Simulation summary

At the vdW-DF-cx level, TlSeO2F in P2_1/m, #11 shows a density of 5.67 g/cm³ and an energy above competing phases of -3 meV/atom.